DFT results

Calculations on the C self-interstitial in 3C-silicon carbide in F4̄3m (3C polytype, charge 0, D2d symmetry, atom: the defect's C, with 1 C and 2 Si as neighbours) with r2SCAN meta-GGA (remark: the ground state's spin is unsure) yield an on-site IFC along the stiffest principal axis (rest of the lattice fixed) of 50.3 eV/Å², an intermediate principal value of the onsite force-constant tensor Φii (all other atoms clamped) of 37.9 eV/Å² and a self-force constant along the softest principal axis with the rest of the lattice frozen of 4.74 eV/Å².

Calculations on Fe on Ga's site next to Si on Ga's site in wurtzite GaN in P63mc (charge 0, C1 symmetry, atom: the defect's Si, with 4 N as neighbours) with r2SCAN meta-GGA yield an on-site IFC along the stiffest principal axis (rest of the lattice fixed) of 33.6 eV/Å², an intermediate principal value of the onsite force-constant tensor Φii (all other atoms clamped) of 28.7 eV/Å² and a self-force constant along the softest principal axis with the rest of the lattice frozen of 27.8 eV/Å².

With r2SCAN meta-GGA, we obtain for a defect pair of the O self-interstitial and a Si-on-Al substitution in α-aluminium oxide in R3̄c (charge -3, C1 symmetry, atom: the defect's Si, with 4 O as neighbours) (remark: may depend on the cell's size and k-points) an on-site IFC along the stiffest principal axis (rest of the lattice fixed) of 33.2 eV/Å², an intermediate principal value of the onsite force-constant tensor Φii (all other atoms clamped) of 27.5 eV/Å² and a self-force constant along the softest principal axis with the rest of the lattice frozen of 23.2 eV/Å².